Simulation summary

Within r2SCAN+rVV10, KAuO₂(001) covered by WB(001) (remark: this method failed a lab check: work of separation) is found to have a separation work of 0.382 J/m2. Within r2SCAN+rVV10, InGaSb₂(100) [zincblende (110)] covered by YIr₂(110) (remark: this method failed a lab check: work of separation) is found to have a separation work of 2.61 J/m2.